compound; case; theory; remark; result
the aqueous reaction HCl + SiH(SiH3)3 → SiHCl(SiH3)2 + SiH4; undissociated molecules at 1 mol/L in pure water, no explicit solvent; LC-ωPBE-D3(BJ)/SMD//B3LYP-D4; checked against only a few measurements; ΔrG(25 °C) -63.6 kJ/mol
aq. reaction producing H2 + GeH(OH)2(GeH3) from H2O + GeH2(OH)(GeH3); undissociated molecules at 1 mol/L in pure water, no explicit solvent; ωB97M-V/SMD//B3LYP-D4; checked against only a few measurements; "ΔrG(25 °C) -20.8 kJ/mol; ΔrE (electronic) -8.4 kJ/mol"
aq. reaction producing CH3COOH + Si(OH)3(OGeH3) from CH3C(O)OOH + Si(OH)3(GeH3); undissociated molecules at 1 mol/L in pure water, no explicit solvent; PBE0-D3(BJ)/SMD//B3LYP-D4; checked against only a few measurements; ΔrG(25 °C) -449.8 kJ/mol
aq. reaction producing Si(OH)(NH2)3 + SiH3(OH) from Si(NH2)3(OSiH3) + H2O; undissociated molecules at 1 mol/L in pure water, no explicit solvent; LC-ωPBE-D3(BJ)/SMD//B3LYP-D4; checked against only a few measurements; ΔrG(25 °C) 8.8 kJ/mol
the aqueous reaction HF + H8O13Si8 (SMILES O[Si]12O[SiH]3O[SiH]4O[SiH]5O[SiH](O3)O[SiH](O[SiH](O5)O[SiH](O4)O1)O2) → H9FO13Si8 (SMILES O[SiH]1O[SiH]2O[SiH]3O[SiH](O1)O[SiH]1O[SiH](O3)O[SiH](O2)O[Si](O)(F)O1); undissociated molecules at 1 mol/L in pure water, no explicit solvent; ωB97M-V/SMD//B3LYP-D4; "checked against only a few measurements; the continuum hydrates HF too weakly"; "ΔrG(25 °C) -8.3 kJ/mol; ΔrE (electronic) -45.8 kJ/mol"
aq. reaction producing HF + Ge(OH)4 from H2O + GeF(OH)3; undissociated molecules at 1 mol/L in pure water, no explicit solvent; DLPNO-CCSD(T)/CBS//B3LYP-D4 plus ωB97M-V/SMD solvation; "checked against only a few measurements; the continuum hydrates HF too weakly"; ΔrG(25 °C) 18.6 kJ/mol
aqueous reaction HF + Si(OH)2(NHSiH3)(OP(O)(OH)2) → SiH3(NH2) + SiF(OH)2(OP(O)(OH)2); undissociated molecules at 1 mol/L in pure water, no explicit solvent; PBE0-D3(BJ)/SMD//B3LYP-D4; "checked against only a few measurements; the continuum hydrates HF too weakly"; ΔrG(25 °C) -58.3 kJ/mol
the aqueous reaction H2O + GeF2(GeH3)2 → GeH4 + GeF2(OH)(GeH3); undissociated molecules at 1 mol/L in pure water, no explicit solvent; r²SCAN-D4/SMD//B3LYP-D4; checked against only a few measurements; ΔrG(25 °C) -24.2 kJ/mol
the aqueous reaction H2O + Ge(SiH3)3(SiH2OH) → SiH2(OH)2 + GeH(SiH3)3; undissociated molecules at 1 mol/L in pure water, no explicit solvent; ωB97M-V/C-PCM//B3LYP-D4; checked against only a few measurements; ΔrG(25 °C) -93.9 kJ/mol
aq. reaction producing HBr + GeHBr(GeH3)2 from Br2 + GeH2(GeH3)2; undissociated molecules at 1 mol/L in pure water, no explicit solvent; PBE0-D3(BJ)/SMD//B3LYP-D4; checked against only a few measurements; ΔrG(25 °C) -189.5 kJ/mol
aqueous reaction SiF(NH2)2(N(SiH3)2) + H3PO4 → SiF(NH2)2(OP(O)(OH)2) + SiH3(NHSiH3); undissociated molecules at 1 mol/L in pure water, no explicit solvent; ωB97M-V/SMD//B3LYP-D4; checked against only a few measurements; "ΔrG(25 °C) -40.6 kJ/mol; ΔrE (electronic) -48.0 kJ/mol"
aq. reaction producing P(O)(OH)2(OGeCl3) + GeH3(OH) from H3PO4 + GeCl3(OGeH3); undissociated molecules at 1 mol/L in pure water, no explicit solvent; DLPNO-CCSD(T)/CBS//B3LYP-D4 plus ωB97M-V/SMD solvation; checked against only a few measurements; ΔrG(25 °C) 26.0 kJ/mol